{"compound": "beta-Cu2HgI4", "space_group": "I-42m", "method": "PET-OMat-S+D3(BJ) (machine-learned potential)", "enthalpy of formation [eV atom⁻¹]": -0.42}
{"compound": "Cd2Mg2S3Se", "space_group": "Cmmm, orthorhombic", "system": "Se-site Br (Br_Se), 1-in-4 doping, with -1% equibiaxial strain parallel to (010), a {001} plane of the underlying tetragonal lattice", "method": "GGA-PBE", "computed ε(lowest unoccupied) − ε(highest occupied) [eV]": 0.000}